First-principles data

Nb12Zn3Al (Pmmm, no. 47) by DFT (r2SCAN) => ρλ along the worst axis 13.5 ×10⁻¹⁶ Ω m²